Compound, Symmetry, Functional, Result
YPt2Sn, P63/mmc, r²SCAN, elastic constant (C11) 231 GPa; elastic constant (C12) 131 GPa; elastic constant (C13) 91.1 GPa; elastic constant (C33) 196 GPa; elastic constant (C44) 53.8 GPa
tetragonal ordered Y3In0.5Al0.5, #123, r²SCAN, "electrons per atom (filled shells, Al 3p) 2.5; band centre from the Fermi level (filled shells, Al 3p) -1.60 eV"